Simulation summary

Task: estimate the PBEsol on r²SCAN+rVV10 geometries result for an isolated slab with 5 metal-atom layers built from bulk ferroelectric Pca21 HfO$_{2}$ in the (111) orientation (polar axis c, at +1.5% biaxial strain, bare) (remark: not checked against measurements; includes the effect of the field from its faces' net charge).
Answer: slab excess energy over the equally strained bulk, divided by the combined area of both faces 1.452 J/m^2 and energy relative to the unstrained bulk monoclinic (P21/c) phase 496.3 meV per cation